Calculated properties

CaMgNi3O8 (Cm) | SevenNet-0 (machine-learned potential) | Hill shear modulus: 35.18 GPa | Young's modulus (Voigt–Reuss–Hill average): 94.45 GPa | largest normal-mode wavenumber at the simulation cell's Brillouin-zone center: 563.6 cm-1 | mixing enthalpy with respect to C2/m Ca$_{2}$Ni$_{3}$O$_{8}$ and C2/m Mg$_{2}$Ni$_{3}$O$_{8}$: 13.89 meV/atom | Poisson's ratio from the Hill-averaged bulk and shear moduli: 0.342 | longitudinal sound velocity v$_{l}$ (polycrystalline): 5.808 km/s
BiIn$_{6}$Ni$_{4}$Sb (Amm2) | SevenNet-0 (machine-learned potential) | Hill shear modulus: 9.73 GPa | Young's modulus (Voigt–Reuss–Hill average): 28.03 GPa | largest normal-mode wavenumber at the simulation cell's Brillouin-zone center: 176.1 cm-1 | mixing enthalpy with respect to Fmm2 Ni$_{2}$In$_{3}$Bi and Fmm2 Ni$_{2}$In$_{3}$Sb: -5.437 meV/atom | Poisson's ratio from the Hill-averaged bulk and shear moduli: 0.440 | longitudinal sound velocity v$_{l}$ (polycrystalline): 3.210 km/s